Formula & Space group & Case & Method & Result \\
\hline
Pb3Ti2SnO9 & P4/mmm, #123 & - & DFT-r2SCAN & me* 0.75 m_0 \\
Mg2PBr & R3m, #160 & - & PET-OMat-S+D3(BJ) (machine-learned potential) & C44 7.78 GPa; νH 0.350 \\
ordered GaSe0.75S0.25 & P3m1, #156 & - & rev-vdW-DF2 & hole effective mass (harmonic mean over directions) 0.246 m_0 \\
ordered NbMoGe1.5Si2.5 & Amm2, #38 & - & DFT-PBEsol & mean density of states in a window of roughly ±0.4 eV centred on EF 0.296 states/eV per atom \\
HfNbCN & P4/mmm, #123 & - & PET-MAD-S 1.6 (machine-learned potential) & Voigt–Reuss–Hill shear modulus 148.4 GPa; VRH Young's modulus 371.5 GPa; C11 458.7 GPa; C12 215.8 GPa; C13 91.59 GPa; C33 529.6 GPa \\
Ga3B3N4P2 & P3m1, #156 & - & DFT (LDA) & mean density of states in a window of roughly ±0.4 eV centred on EF 0.234 states/eV per atom \\
OsCo & Pm-3m, #221 & lattice parameters set to FeCo values & PW91 & mean density of states in a window of roughly ±0.2 eV centred on EF 1.517 states/eV per atom; average vF 3.291 10⁵ m/s; DOS spin polarization near EF -57.50 %; maximum site-projected spin moment 0.998 μB \\
NbMoPt2 & Pm, #6 & (001)-plane biaxial strain: +2% & DFT-r2SCAN & unit cell dimension a 5.753 angstrom; unit cell dimension b 4.646 angstrom; unit cell dimension c 5.594 angstrom; D_calc 14.93 g/cc; average distance from each atom to its closest neighbor 2.751 angstrom; shortest Nb–X distance (X in the first shell) 2.688 angstrom \\